Simulation summary

Within PBEsol, a (110)-oriented film of Hf3RuPd2 (ca. 9 Å thick, outermost palladium exchanged for copper) is found to have a work function of 4.00 eV.
a (0001)-oriented Ta3C2 surface (space group R-3c) (film thickness 9.9 Å) was studied in r2SCAN, where its work function equals 5.00 eV.
Within HSE06, a (100)-oriented YBiSe surface (space group P4/nmm) (film thickness 10.6 Å) is found to have a work function of 4.71 eV.
Within SOGGA, a (101)-oriented BaY4In5 surface (space group P4/mmm) (film thickness 11.1 Å) is found to have a work function of 3.23 eV.